Task: estimate the HSE12s result for Nb3Rh2Pt (P4/mmm).
Answer: calculated VBM–CBM gap 0.00 eV